First-principles data

[a calculation of masses (PBEsol's bands fitted to HSE06's, with spin-orbit coupling only for holes)] 2H-LiNbS2 in P63/mmc, carriers: both: electron mass in HSE06, in the lightest direction = 0.44 mₑ, electron mass in HSE06, in the heaviest direction = 0.65 mₑ, density-of-states mass of the electrons in HSE06 = 1.82 mₑ, assured density-of-states mass of the electrons in HSE06 = 1.82 mₑ, complexity factor of the electrons in HSE06 = 5.9, assured complexity factor of the electrons in HSE06 = 5.9
[HSE] BaN2RaZn in P4/mmm, carriers: both: electron mass in HSE06, in the lightest direction = 0.38 mₑ, electron mass in HSE06, in the heaviest direction = 1.09 mₑ, density-of-states mass of the electrons in HSE06 = 0.80 mₑ, assured density-of-states mass of the electrons in HSE06 = 0.80 mₑ, complexity factor of the electrons in HSE06 = 1.3, assured complexity factor of the electrons in HSE06 = 1.3
[a calculation of masses (PBEsol's bands fitted to HSE06's, without spin-orbit coupling)] As4Mg5Sr in P-3m1, carriers: electrons: electron mass in HSE06, in the lightest direction = 0.28 mₑ, electron mass in HSE06, in the heaviest direction = 2.25 mₑ, density-of-states mass of the electrons in HSE06 = 1.71 mₑ, assured density-of-states mass of the electrons in HSE06 = 1.71 mₑ, complexity factor of the electrons in HSE06 = 9.1, assured complexity factor of the electrons in HSE06 = 9.1
[a calculation of masses (PBEsol's bands fitted to HSE06's, without spin-orbit coupling)] β-NaFeO2-type magnesium silicon nitride, carriers: electrons: electron mass in HSE06, in the lightest direction = 0.36 mₑ, electron mass in HSE06, in the heaviest direction = 0.38 mₑ, density-of-states mass of the electrons in HSE06 = 0.36 mₑ, assured density-of-states mass of the electrons in HSE06 = 0.36 mₑ, complexity factor of the electrons in HSE06 = 1.0, assured complexity factor of the electrons in HSE06 = 1.0
[a calculation of masses (PBEsol's bands fitted to HSE06's, without spin-orbit coupling)] KNbS2 in P63/mmc, carriers: electrons: electron mass in HSE06, in the lightest direction = 0.60 mₑ, electron mass in HSE06, in the heaviest direction = 0.75 mₑ, density-of-states mass of the electrons in HSE06 = 3.48 mₑ, assured density-of-states mass of the electrons in HSE06 = 1.67 mₑ, complexity factor of the electrons in HSE06 = 12.6, assured complexity factor of the electrons in HSE06 = 7.2
[a calculation of masses (PBEsol's bands fitted to HSE06's, with spin-orbit coupling)] S2SeZr in Pm, carriers: electrons: electron mass in HSE06, in the lightest direction = 0.10 mₑ, electron mass in HSE06, in the heaviest direction = 22.83 mₑ, density-of-states mass of the electrons in HSE06 = 1.41 mₑ, assured density-of-states mass of the electrons in HSE06 = 0.98 mₑ, complexity factor of the electrons in HSE06 = 11.0, assured complexity factor of the electrons in HSE06 = 6.4
[a calculation of masses (PBEsol's bands fitted to HSE06's, with spin-orbit coupling)] SrCaPb2S4 in P4mm, carriers: both: electron mass in HSE06, in the lightest direction = 0.19 mₑ, density-of-states mass of the electrons in HSE06 = 1.35 mₑ, assured density-of-states mass of the electrons in HSE06 = 1.35 mₑ, complexity factor of the electrons in HSE06 = 10.3, assured complexity factor of the electrons in HSE06 = 10.3, least vertical distance from the electrons' band to the next, near its edge, in HSE06 = 0.13 eV
[a calculation of masses (PBEsol's bands fitted to HSE06's, without spin-orbit coupling)] Si3P2 in Imma, carriers: both: electron mass in HSE06, in the lightest direction = 0.14 mₑ, electron mass in HSE06, in the heaviest direction = 1.30 mₑ, density-of-states mass of the electrons in HSE06 = 0.48 mₑ, assured density-of-states mass of the electrons in HSE06 = 0.47 mₑ, complexity factor of the electrons in HSE06 = 1.8, assured complexity factor of the electrons in HSE06 = 1.8